Formula & Case & Method & Remark & Atomic spin population (Voronoi partitioning) [electrons] \\
\hline
monoclinic HfO2 & Y on the Hf site next to Ti on the Hf site, charge 0, spin 1/2, about C1 symmetry, nucleus: Ti with 6 O at 1.84 to 2.15 Å, part of the defect, 2.79 Å from the atom with the most spin & DD-PBE0 on HSE06 geometries & a lower, rearranged state exists & -0.022 \\